Calculations on Ru(cyclo[C(CH2CH3)CCHCHCH])(EtCp) adsorbed on Ru(10-15) with rev-vdW-DF2 yield a net Bader charge of the adsorbate of -0.73 e, an adsorbate-induced work function change, one adsorbate per 1.69 nm² of -0.89 eV and an upper end of the adsorbate's harmonic vibrational spectrum of 3108 cm^-1.